DFT results

a-As–Se (45 at.% As and 55 at.% Se) | r²SCAN+rVV10 (remark: a learned potential made the glass; this method failed its lab check; its conductivities tend to be low) | κAF(600 K) 0.156 W/(m K)